Simulation summary

Formula & Symmetry & Method & Average volume per atom [Å3/atom] \\
\hline
Ca2 Ga3 Sn1 & Cm & r²SCAN & 23 \\
CaMn8O16 & Pc & r2SCAN+U & 11 \\
Ga4 Mg1 Y2 Zn3 & P-4m2 & r²SCAN & 19 \\
C26H32Cl4N4O2Pt & P-1 & r2SCAN+rVV10 & 10 \\
Rh2Ir7 & P-31m & r²SCAN & 14 \\
Sr3O2(PO4) & Cmc21 & r²SCAN & 16 \\
CaMn2P2 & I4/mmm & r²SCAN & 18 \\
Sr3Ca5Mn8O23 & Pm & r2SCAN+U & 11 \\